compound & system & theory & remark & fragment magnetic moment from atomic-sphere integration, t = 136.87 fs [μ_B] & fragment magnetic moment from atomic-sphere integration, t = 174.1 fs [μ_B] & fragment magnetic moment from atomic-sphere integration, t = 217.67 fs [μ_B] \\
\hline
bare monoclinic HfO$_{2}$(001) in a rearranged form & recoil ejection of Hf from the surface, kick along the outward normal to the Hf atom, which has 5 Hf-O bonds to the surface and lies 0.92 Å below the highest atom, 1.06 nm² cell at 0 K, one trajectory after a recoil of 15.09 eV, the departing fragment being the kicked atoms with any ligands that hung on them, less any that have broken away & r2SCAN molecular dynamics & may be off, as the trajectory didn't conserve energy well & 0.00 & 0.00 & 0.00 \\